Calculated properties

| formula | case | theory | remark | net p-electron spin within the atom's projector augmented-wave sphere [electrons] |
|---|---|---|---|---|
| baddeleyite-type hafnium(IV) oxide | Cu at an interstitial site paired with In incorporated on the Hf sublattice, charge -1, spin 1/2, about C1 symmetry, nucleus: O with 4 Hf at 2.12 to 2.30 Å, 2.89 Å from the atom with the most spin | HSE06 | this charge is never the stable one | 0.031 |